DFT results

Crystal  Case  Method  Remark  log10 of the reactive sticking coefficient at 300 °C, neglecting site blocking by the layer
the reaction Ru(cymene)(tmm)* → Ru(CH2C(CH)CH2)(cymene)* + H* on Ru(0001) precovered with 7.5 NH per nm²  1.59 nm² cell, cymene: p-cymene, tmm: trimethylenemethane  harmonic transition-state theory on RPBE//rev-vdW-DF2  the layer has a lower arrangement that the search missed; any barrier to entering the layer is left out; may be too fast, as any rise to the separated fragments isn't counted  -22.7